Computed values

- alpha-cristobalite SiO2 (101) surface carrying 4.9 × 10¹⁴ single silanols/cm², band of the bend of OH bonded to Hf and Si (one mode per cell) at the reacting site after the step O-HfBr3* + H2S → O-HfBr2(SH)* + HBr (earlier: HfBr4 binds at O-H and loses Br as HBr), 1.6 nm² cell: PBEsol (remark: such values missed their lab check in r2SCAN+rVV10; the product may have lower forms) harmonic frequency 1093 cm^-1